DFT results

According to HLE17, ordered MoOI0.5Cl3.5 [P1, no. 1] (at 1 gigapascals) has a computed band-gap energy of 0.55 eV.